Calculated properties

dimagnesium carbide in Fm-3m, no. 225, (001)-plane biaxial strain: +3%, cell clamped out of plane / DFT-r2SCAN / energy relative to the unstrained cell 20.78 meV/atom / mean in-plane stress, positive in tension 7.843 GPa